First-principles data

Hf2ZrN2 in R-3m, (01-12) surface, ending in Hf over N by r²SCAN → outer atoms move out from slab middle (Hf) -0.15 Å
hexagonal Li2B10H10 (0001) surface in P6422, No. 181, terminated by 2 H over Li, from the bulk band edges by HSE → ionization energy 7.42 eV